Computed values

| Formula | Symmetry | System | Functional | Remark | Result |
|---|---|---|---|---|---|
| CdSn₅O₆ | Pmm2, orthorhombic | N(O) (site 1 of 4), sublattice concentration 1/12 | r2SCAN+D3(BJ) | - | unit-cell parameter a 3.787 Å; length of lattice vector b 11.37 Å; cell length c 4.721 Å; avg. dopant–NN distance (4 neighbors) 2.168 Å; change in cell volume per atom 0.471 % |
| ordered YSc₀.₅In₁.₅N₃ | C2, monoclinic | - | PET-OMat-S+D3(BJ) (machine-learned potential) | - | compression modulus 164 GPa |
| Al3InP2AsSb | Pmm2 | - | PET-MAD-S 1.6+D3(BJ) (machine-learned potential) | - | G_Hill 34.74 GPa; VRH-averaged elastic modulus E 88.69 GPa; frequency of the highest optical mode at Γ in the computed cell 401.8 1/cm; In₄P₂AsSb–Al₄P₂AsSb mixing energy (Pmm2 endmembers as reference) 10.05 meV/atom; VRH Poisson's ratio 0.277; empirically predicted hardness HV 5.245 GPa |
| ilmenite-type NiTiO₃(0001) | - | thickness t = 9.2 Å | PBEsol+U | doubtful: it includes the strain energy of another functional's geometry | surface formation energy 1.50 J m-2 |
| GaAl₂Sb₂As | P3m1, trigonal | Se(Sb) (next to 1 Al and 3 Ga), sublattice concentration 1/8 | PBE | doubtful | M_tot per cell 0.205 Bohr magnetons; highest spin moment of any atom 0.015 Bohr magnetons |
| β-SrSi2 | I41/amd | (110) surface, 6.3 Å film | PBE+D4 | - | electronic density of states near the Fermi level (within about 0.2 eV) 0.356 states/eV per atom |
| CaMg2Bi2 | P-3m1 | (0001) surface, 7.6 Å film | PBEsol | - | EA 3.25 eV |
| YInSc₃N₅ | Cm, monoclinic | - | PET-MAD-S 1.6 (machine-learned potential) | - | ΔHf -1.70 eV atom⁻¹ |
| ordered In₀.₅Ga₀.₅S | P3̄m1, trigonal | - | PBE+D3(BJ) | - | ΔHf -0.64 eV atom⁻¹ |
| La₃TiAl₂O₉ | P3̄m1, trigonal | - | SevenNet-0 (machine-learned potential) | - | vt (polycrystal) 3.330 km s⁻¹; θD from the mean sound velocity 491.8 K |
| wurtzite InN(112̄0) | - | thickness t = 8.8 Å | LAK | - | VBM depth below vacuum 5.55 eV |
| Mg₂CdSnO₄ | Pm, monoclinic | V(O)× (next to 1 Cd, 1 Mg and 2 Sn), 32-atom supercell, elemental reference states | rev-vdW-DF2 | - | defect formation enthalpy ΔHf 3.31 eV |
| Mg2H2O3 | P-3m1 | sheet, 2 layers | optB88-vdW | - | cleavage energy 0.54 J m-2 |
| CuAuIn₂ | Cmmm, orthorhombic | - | LDA | doubtful: it includes the strain energy of another functional's geometry | ΔHf -0.03 eV atom⁻¹ |
| ordered GeS₀.₅Se₁.₅ | C2, monoclinic | - | r2SCAN | - | unit-cell parameter a 10.97 Å; length of lattice vector b 5.948 Å; cell length c 5.848 Å; β angle of the conventional unit cell 121.1 ° |
| hexagonal PrH₃O₃(0001) | - | thickness t = 3.7 Å | r2SCAN | - | magnetic moment per atom 0.29 μB/atom |
| BN | P6̄m2, hexagonal | atomically thin sheet, 3-layer slab | LDA | - | me* 0.52 mₑ |
| SnSiO4 | C2221 | - | r2SCAN | doubtful | hole effective mass (harmonic mean over directions) 3.926 mₑ |
| Cr2GaC MAX phase | P63/mmc | (10-10) surface, 7.4 Å film | PBEsol | - | magnetic moment per atom 0.43 μB/atom |
| SnSi₂ | P3m1, trigonal | - | rSCAN | - | electronic density of states near the Fermi level (within about 0.4 eV) 0.074 states/eV per atom |
| InGa₃Al₂P₆ | P1, triclinic | Pᵢ×, calculated in a cell of 24 atoms | PBEsol | doubtful | M_tot per cell 0.000 Bohr magnetons; highest spin moment of any atom 0.000 Bohr magnetons |
| Li₂VO₂F | - | (100)-cut slab, thickness t ≈ 9 Å (ordered-cell indices) | r2SCAN | - | WF 2.98 eV |
| SrH₂ | - | (111)-cut slab, ca. 10 Å thick, outermost hydrogen exchanged for chlorine | r2SCAN | - | EA 4.30 eV |
| IrPtSi₂(010) | P2₁/m, monoclinic | thickness t = 7.1 Å | PW91 | - | surface formation energy 1.96 J m-2 |
| AuGa | - | (001)-cut slab, ca. 10 Å thick, outermost gallium exchanged for aluminum | revPBE | doubtful | electronic density of states near the Fermi level (within about 0.2 eV) 0.448 states/eV per atom |
| Ir₃Rh(010) | C2/m, monoclinic | thickness t = 8.1 Å | PET-OMAD-S (machine-learned potential) | - | surface formation energy 3.09 J m-2 |
| GaB₂N₃ | Imm2, orthorhombic | - | HSE06@PBE | - | computed smallest direct gap 4.591 eV |
| Hf₃ZrCN(010) | Amm2, orthorhombic | thickness t = 7.5 Å | PBEsol | - | electronic density of states near the Fermi level (within about 0.2 eV) 0.821 states/eV per atom |
| Sn₂AsPCl₂ | Pm, monoclinic | - | r2SCAN+D3(BJ) | - | ΔHf -0.49 eV atom⁻¹ |
| ordered In₀.₅Al₀.₅P(112̄0) | R3m, rhombohedral | thickness t = 6.0 Å | r2SCAN+rVV10 | - | EA 4.77 eV |
| R8 Si | R-3 | (10-11) surface, 15.1 Å film, hydrogen-capped | PBE | - | EA 3.99 eV |
| BaSr₂Ti₃O₉ | P4/mmm, tetragonal | Oᵢ×, calculated in a cell of 30 atoms | PBEsol | - | maximum atomic displacement in the host lattice 0.493 Å |